Simulation summary

According to r²SCAN with half a core hole, an O atom (neighbours Ga at 1.80 Å (which has 4 O), Zn at 1.88 Å (4 O), Zn at 1.95 Å (5 O)) in low-density amorphous InGaZnO₄ (5.53 g/cm³) (pristine, quenched model 5, 1 eV broadening, energies calibrated against the measured ZnO peak) (remark: such values missed their lab check; a learned potential made the glass) has a leading-edge position of the O K-edge XAS at σ_abs = 0.25 Mb of 532.53 eV, an O K-edge XAS intensity-weighted average energy (IWAE, 528–548 eV) of 538.98 eV, a photon energy of the 1st of 3 absorption maxima at the oxygen K edge of 534.7 eV, an O K-edge XAS peak position (peak 2 of 3) of 536.2 eV and an energy position of peak 3 of 3 in the O K-edge absorption spectrum of 538.5 eV.